DFT results

[DFT (r2SCAN)] a random fcc Ir0.75Pt0.25 alloy: mean Bader charge of Ir = 0.04 e, mean Bader charge of Pt = -0.13 e